First-principles data

| Formula | Space group | Case | Theory | Result |
|---|---|---|---|---|
| SnSi4C3Ge2 | R3m | at 8 GPa | DFT-LDA | lattice parameter along the a axis 3.341 Å; cell length c 43.59 Å; mass per unit volume 4.874 g/cc; mean nearest-neighbor separation 1.991 Å |
| ordered W₀.₅Mo₀.₅Ru₃ | P-6m2, no. 187 | +1% strain applied along the [0001] axis | GGA-PBE | lattice parameter along the a axis 5.486 Å; cell length c 4.405 Å; mass per unit volume 12.82 g/cc; mean nearest-neighbor separation 2.712 Å; minimum distance from Mo to its nearest neighbors 2.712 Å; maximum distance from Mo to its first-shell neighbors 2.743 Å |